Calculated properties

r2SCAN+rVV10 gives the MgAl2O4 (110) [Fd-3m]/W (110) [Im-3m] interface (remark: this method missed its lab check) a film electronic permittivity (out-of-plane) of 2.94.
r2SCAN+rVV10 predicts that the C (111) [Fd-3m]/TiC (100) [Fm-3m] interface (remark: this method missed its lab check) has a film electronic permittivity (out-of-plane) of 5.88.
r2SCAN+rVV10 predicts that the HfO2 (110) [Fm-3m]/W (110) [Im-3m] interface (remark: this method missed its lab check) has a film electronic permittivity (out-of-plane) of 4.93.
r2SCAN+rVV10 gives the MgF2 (100) [P4_2/mnm]/RuAl (100) [Pm-3m] interface (remark: this method missed its lab check) a film electronic permittivity (out-of-plane) of 1.96.
r2SCAN+rVV10 predicts that Fm-3m MgO(100) on P63mc MoN(10-10) (remark: this method missed its lab check) has a film electronic permittivity (out-of-plane) of 3.02.
r2SCAN+rVV10 predicts that the CaZrO3 (010) [Pnma]/WN (10-12) [P-6m2] interface (remark: this method missed its lab check) has a film electronic permittivity (out-of-plane) of 4.23.
r2SCAN+rVV10 predicts that P4/nmm LaOCl(001) on Im-3m W(100) (remark: carriers leaked into the film; this method missed its lab check) has a film electronic permittivity (out-of-plane) of 3.95.
r2SCAN+rVV10 gives the BN (110) [F-43m]/Ti (0001) [P6_3/mmc] interface (remark: this method missed its lab check) a film electronic permittivity (out-of-plane) of 4.48.
r2SCAN+rVV10 gives the HfO2 (100) [Pca2_1]/Cu (100) [Fm-3m] interface (remark: this method missed its lab check) a film electronic permittivity (out-of-plane) of 4.63.
r2SCAN+rVV10 gives the Ga2O3 (0001) [R-3c]/Ag (111) [Fm-3m] interface (remark: this method missed its lab check) a film electronic permittivity (out-of-plane) of 3.95.
r2SCAN+rVV10 gives the Zr3GeO8 (103) [I-42m]/NiAl (110) [Pm-3m] interface (remark: this method missed its lab check) a film electronic permittivity (out-of-plane) of 4.68.
r2SCAN+rVV10 gives the Mg(OH)2 (0001) [P-3m1]/Fe (110) [Im-3m] interface (remark: this method missed its lab check) a film electronic permittivity (out-of-plane) of 2.56.
r2SCAN+rVV10 predicts that the Si3N4 (10-10) [P31c]/Al (110) [Fm-3m] interface, which rearranged (remark: this method missed its lab check) has a film electronic permittivity (out-of-plane) of 4.07.
r2SCAN+rVV10 gives the Nb2O5 (100) [C2/c]/Ir (111) [Fm-3m] interface (remark: this method missed its lab check) a film electronic permittivity (out-of-plane) of 5.79.
r2SCAN+rVV10 predicts that C2/c Y2SiO5(11-1) on Fm-3m Pt(111), which rearranged (remark: this method missed its lab check) has a film electronic permittivity (out-of-plane) of 3.34.
r2SCAN+rVV10 gives Fm-3m ZrO2(111) on Fm-3m CoSi2(111) (remark: this method missed its lab check) a film electronic permittivity (out-of-plane) of 5.34.
r2SCAN+rVV10 gives Pnma LaYO3(100) on Pm-3m RuAl(110) (remark: this method missed its lab check) a film electronic permittivity (out-of-plane) of 4.32.
r2SCAN+rVV10 gives the HfZrO4 (10-2) [P2_1]/monolayer WSe2 interface (remark: this method missed its lab check) a film electronic permittivity (out-of-plane) of 4.85.
r2SCAN+rVV10 gives the BeO (10-10) [P6_3mc]/TiN (100) [Fm-3m] interface (remark: this method missed its lab check) a film electronic permittivity (out-of-plane) of 2.95.
r2SCAN+rVV10 gives the BaF2 (111) [Fm-3m]/Au (111) [Fm-3m] interface (remark: this method missed its lab check) a film electronic permittivity (out-of-plane) of 2.30.
r2SCAN+rVV10 predicts that the SrF2 (110) [Fm-3m]/SrRuO3 (100) [Pnma] interface (remark: this method missed its lab check) has a film electronic permittivity (out-of-plane) of 2.18.
r2SCAN+rVV10 gives Pca21 ZrO2(100) on Im-3m Mo(100) (remark: this method missed its lab check) a film electronic permittivity (out-of-plane) of 4.91.
r2SCAN+rVV10 gives the BN (110) [F-43m]/Au (110) [Fm-3m] interface (remark: this method missed its lab check) a film electronic permittivity (out-of-plane) of 4.48.
r2SCAN+rVV10 predicts that the LaAlO3 (11-20) [R-3c] (distorted by relaxation)/CoSi2 (110) [Fm-3m] interface (remark: this method missed its lab check) has a film electronic permittivity (out-of-plane) of 4.46.